Simulation summary

TaSnS3Se (space group P3m1) was studied in HSE06+D3(BJ), where its DOS within ~0.4 eV of EF equals 0.212 states/eV per atom.
Ni5Cu6 (space group C2/m) was studied in r2SCAN+rVV10, where its DOS within ~0.4 eV of EF equals 1.122 states/eV per atom.
Ti_{Hf} in HfZr4Zn5 (space group P4/mmm) (1 out of 4) was studied in DFT-PBEsol, where its DOS within ~0.4 eV of EF equals 0.515 states/eV per atom.
Within r2SCAN+D3(BJ), Li substituting for Ta (site 1 of 2) in 4Hb-TaSe2 (space group P63/mmc) (1 in 12) is found to have a DOS within ~0.4 eV of EF of 0.528 states/eV per atom.
Within DFT-PBEsol, Fe_{P} (q = 0) (9-fold site) in ZrFe6P4 (space group P-6m2) (supercell of 33 atoms) is found to have a DOS within ~0.4 eV of EF of 0.737 states/eV per atom.
Within OFR2, Zr_{Ti} (q = 0) (site 5 of 5) in Zr2Ti6Si7Ge (space group Cm) (supercell of 32 atoms) is found to have a DOS within ~0.4 eV of EF of 0.386 states/eV per atom.
Within v2-sregTM, Zr4Pd3PtGe4 (space group Pm) is found to have a DOS within ~0.4 eV of EF of 0.302 states/eV per atom.
Within MS0, TaMoS4 (space group R3m) is found to have a DOS within ~0.4 eV of EF of 0.333 states/eV per atom.